Calculated properties

## amorphous form of InGaZnO4, Zn atom (bonded to 6 O; to 5 O without the defect; 3.12 Å from the defect) at an O vacancy holding one H (charge -1; as H on metal; the missing O was bonded to 1 In, 1 Ga and 2 Zn; nearest metals Zn at 1.9 Å, Zn at 2.1 Å, In at 2.7 Å, Ga at 2.7 Å and Zn at 3.1 Å)
HSE06 on r2SCAN geometries results
remark: such values missed their lab check; a learned potential made the glass; metals trap two of the electrons, and in HSE06 such forms are almost never as stable as charge +1
C_Q (e²qQ/h) of ⁶⁷Zn: -11.7 MHz

## amorphous SiO2 with 4.1 OH/nm², tricarbonyl(cycloheptatriene)molybdenum adsorbed on a full inhibitor layer of acetic acid (bound by AcOH + OH* → C2H3O2* + H2O; 3.4 per nm²), less one molecule per cell,, 1.45 nm² cell
r2SCAN+rVV10 results
remark: one patch of a glass that a learned potential made; the slab has a lower form
nearest-neighbour distance from the molecule's H to inhibitor O: 2.36 angstrom
h(Mo) of the precursor above the uppermost heavy atom of the unperturbed layer: 0.1 angstrom
Bader charge of the adsorbate: 0.00 e

## cubic Y2O3 (space group Ia-3), oxygen divacancy, in its lowest form at each charge
DFT-HSE06 results
remark: the supercell may bias an open shell's anisotropy; not checked against measurements
ε(+1/0) − E_VBM at ΔV/V = -1.5% (hydrostatic): 4.583 eV
ε(+1/0) − E_VBM at ΔV/V = +1.5% (hydrostatic): 4.571 eV
defect level (+1/0) above Ev with -2% biaxial strain in the (001) plane, in the energetically preferred orientation: 4.566 eV
defect level (+1/0) above Ev with +2% biaxial strain in the (001) plane, in the energetically preferred orientation: 4.509 eV
ε(+1/0) − E_VBM for the lowest-energy orientation under [110] uniaxial stress at -1% strain: 4.599 eV
ε(+1/0) − E_VBM for the lowest-energy orientation under [110] uniaxial stress at +1% strain: 4.572 eV

## interstitial B at the coincidence interface of tetragonal MoSi2(110) with Ta-terminated WC-type TaN(0001), one solute atom per 0.71 nm², matched at 4:9 surface cells, rotated by 0.1°, TaN strained by 2.8% and 2.5%
RPBE results
remark: not checked against measurements; an idealized interface, with no sites tried inside the TaN
E_seg,min (bulk interstitial reference in MoSi2, negative = bound): -2.08 eV

## H2O_ads + Cl_ads → HCl_ads + OH_ads over PtSi(011) with Si termination (cell axes b < a < c)
optB88-vdW//rev-vdW-DF2 results
remark: the same calculation in rev-vdW-DF2 missed its lab check; a lower minimum lies just before the saddle; the top lies below the separated reactants or products
activation energy Ea (reference: reactants adsorbed separately): 0.27 eV

## AlN (space group P6_3mc), wurtzite structure, under a constant hydrostatic pressure of 4 GPa, in tension along [2-1-10], other stresses relaxed, stress and strain counted from the hydrostatic state
DFT-r2SCAN results
remark: on a k-mesh that may miss the band edges
calculated E_gap (tensile strain = 0%): 5.10 eV
calculated E_gap (tensile strain = 1%): 5.02 eV
calculated E_gap (tensile strain = 2.5%): 4.90 eV
calculated E_gap (tensile strain = 5%): 4.70 eV
calculated E_gap (tensile strain = 7.5%): 4.50 eV
calculated E_gap (tensile strain = 10%): 4.31 eV

## unimolecular gas-phase decomposition of RuCl2(NH2) to RuCl2 + NH2
PBE0-D3(BJ)//ωB97X-D3(BJ) results
remark: not checked against measurements
bond dissociation energy at 0 K: 2.17 eV

## otherwise H-covered Si(110), reaction PH3(g) → PH2* + H* (dissociative adsorption) at two bonded surface atoms (bare Ge and bare Ge), 1.25 nm² cell
rev-vdW-DF2//r2SCAN+rVV10 results
remark: r2SCAN+rVV10 missed its lab check on barriers
transition-state energy relative to the adsorbed state: 0.79 eV
ETS relative to separated reactants: 0.05 eV
activation energy of the reverse reaction: 1.46 eV